Calculated properties

trisilylamine adsorbed on Ru(0001), with a full layer of H in fcc hollows, coverage 0.99 per nm², intact by rev-vdW-DF2 (remark: not checked against measurements) => binding energy to the surface (negative if bound) -0.52 eV
atomic F adsorbed on chlorinated monoclinic HfO2(-111), with 2.3 terminal Cl and 6.9 bridging Cl per nm², coverage 0.76 per nm² by RPBE-D3//r2SCAN+rVV10 (remark: not checked against measurements) => binding energy to the surface (negative if bound) -2.90 eV, E(adsorbate/surface) − E(surface) − ½E(F<sub>2</sub>) -1.92 eV
Si<sub>2</sub>H<sub>6</sub>/α-quartz SiO<sub>2</sub>(0001), geminal silanol density 9.7 nm⁻², coverage 0.70 per nm², intact by r2SCAN+rVV10 (remark: this method missed its lab check) => binding energy to the surface (negative if bound) -0.32 eV
atomic H adsorbed on fluorinated α-Al2O3(1-102), with 8.2 terminal F and 8.2 bridging F per nm², coverage 0.82 per nm² by HSE06-D3//r2SCAN+rVV10 (remark: not checked against measurements; the surface is metastable, as it has a lower form) => binding energy to the surface (negative if bound) -0.02 eV, E(adsorbate/surface) − E(surface) − ½E(H<sub>2</sub>) 2.25 eV
PF<sub>3</sub> on I/Rh(111) at an I precoverage of 4.0 atoms/nm², 1.01 nm² cell by RPBE//rev-vdW-DF2 (remark: the same calculation in rev-vdW-DF2 missed its lab check on clean surfaces) => ΔE<sub>ads</sub> (negative for stable adsorption) -0.87 eV, adsorption energy relative to that on the clean surface (positive = destabilized) 0.33 eV
HfF<sub>4</sub> on the 2×1 reconstructed Si(100) surface terminated by one H per dimer atom, coverage 0.85 per nm², intact by r2SCAN+rVV10 (remark: not checked against measurements) => binding energy to the surface (negative if bound) -0.61 eV
BH<sub>2</sub>F/Ir(211) by rev-vdW-DF2 (remark: this method missed its lab check; a bond is so stretched that an adsorbate may be little more than its pieces; some starts fell apart, so it may be short-lived) => ΔE<sub>ads</sub> (negative for stable adsorption) -1.32 eV, formation energy w.r.t. BH<sub>3</sub>(g) + HF(g) + H<sub>2</sub>(g) -2.75 eV
Si2Cl6 adsorbed on β-Si3N4(0001) with 6.0 NH2 and 6.0 NH per nm², coverage 0.67 per nm², intact by HSE06-D3//r2SCAN+rVV10 (remark: not checked against measurements) => binding energy to the surface (negative if bound) -1.05 eV
MoOCl<sub>4</sub> on Cl/Mo(110) at an Cl precoverage of 8.0 atoms/nm², 1.12 nm² cell by RPBE//rev-vdW-DF2 (remark: the same calculation in rev-vdW-DF2 missed its lab check on clean surfaces; the layer rearranges into a higher form than its reference, and a lower one may exist; an adsorbed state may be short-lived) => ΔE<sub>ads</sub> (negative for stable adsorption) 0.83 eV
Al(dmap)(CH3)2 adsorbed on Cu(111), dmap: 1-dimethylamino-2-propoxide by optB88-vdW//rev-vdW-DF2 (remark: the same calculation in rev-vdW-DF2 missed its lab check) => ΔE<sub>ads</sub> (negative for stable adsorption) -1.13 eV, reaction energy of formation from solid aluminum and the gases CH<sub>4</sub>, H<sub>2</sub>O, NH<sub>3</sub> and H<sub>2</sub> 2.77 eV
HCOOH on the bare (010) surface of orthorhombic NiSi (Pnma, b the shortest lattice parameter), coverage 0.89 per nm², intact by rev-vdW-DF2 (remark: not checked against measurements; the thin slab distorts; the surface is metastable, as it has a lower form) => binding energy to the surface (negative if bound) -1.60 eV
O<sub>3</sub>/NiAl(110) adsorption system with a bare substrate, coverage 1.08 per nm², intact by r2SCAN+rVV10 (remark: this method missed its lab check; a lower site may have been missed; at best metastable, as a reacted form is lower in r2SCAN+rVV10) => binding energy to the surface (negative if bound) -4.24 eV
AsH3 adsorbed on bare TiN(100), coverage 0.86 per nm², intact by RPBE (remark: the same calculation in r2SCAN+rVV10 missed its lab check; the program warned about an electronic state) => binding energy to the surface (negative if bound) -0.06 eV